{"formula": "BaMgO₂", "sg": "#152", "case": "Sᵢ", "xc": "the study of a defect (r²SCAN, against HSE06's band edges)", "defect's formation energy in mid-gap, under the growth that favours it [eV]": 3.44, "interstitial's formation energy in mid-gap, from its element [eV]": 1.64}
{"formula": "Ni2AlO2(BO3)", "sg": "Pbam", "xc": "r²SCAN+U", "density [g/cm³]": 4.87, "energy above competing phases [meV/atom]": -24, "experiment": "density = 4.65 g/cm³ (X-ray density, X-ray diffraction)"}
{"formula": "K2Ti2O5", "sg": "C2/m", "case": "(111) surface", "xc": "r²SCAN+rVV10", "surface energy [J/m2]": 0.66}
{"formula": "V₆RuGa", "sg": "#200", "xc": "r2SCAN", "shear modulus [GPa]": 91, "Young's modulus [GPa]": 239}
{"formula": "K4HfTe4", "sg": "P42/nmc", "xc": "r²SCAN+rVV10", "volume [Å³/atom]": 41.1}
{"formula": "BiScSe₃(1 0 1̄) slab", "sg": "#11", "xc": "HSE06, as a correction to r²SCAN+rVV10", "ionisation energy by HSE06 at the most stable face [eV]": 5.81, "electron affinity by HSE06 [eV]": 4.27}
{"formula": "thallium hexachlorostannate (Tl₂SnCl₆)", "sg": "#225", "xc": "HSE06+D3", "formation energy [eV/atom]": -1.26}
{"formula": "Ga₁₅Sn₈NbO₃₂", "sg": "#1", "xc": "r2SCAN", "shear modulus [GPa]": 27, "Young's modulus [GPa]": 69}
{"formula": "LaCo₄B(101̄1) slab", "sg": "#191", "xc": "r2SCAN", "surface energy [J/m2]": 1.72}
{"formula": "LiIrGa₂(1 1 1) slab", "sg": "#225", "xc": "r2SCAN", "surface energy [J/m2]": 0.92}
{"formula": "DySbTe₃", "sg": "#10", "xc": "HSE06", "remark": "4f levels left out", "calculated band gap [eV]": 0.90}
{"formula": "Rb₄MgBr₆(101̄0) slab", "sg": "#167", "xc": "r²SCAN+rVV10", "surface energy [J/m2]": 0.31}
{"formula": "TiVCu₂(1 0 3) slab", "sg": "#129", "xc": "r2SCAN", "work function [eV]": 4.03}
{"formula": "scheelite-type neodymium orthoarsenate", "xc": "r2SCAN", "density [g/cm³]": 6.16, "energy above competing phases [meV/atom]": -187}
{"formula": "ZrMo2O8", "sg": "Pmn21", "xc": "DD-r²SCANH with spin-orbit coupling", "excess of the least direct gap over the band gap by DD-r2SCANH [eV]": 0.15}
{"formula": "TiCu₃", "sg": "#59", "case": "ion: Cu, by: vacancy, directions: 1", "xc": "r²SCAN (on a learned potential's structures, which DFT didn't relax again where its forces were small, with any size correction from that potential's own relaxations)", "migration barrier for Cu by vacancies along the easiest path [eV]": 1.13}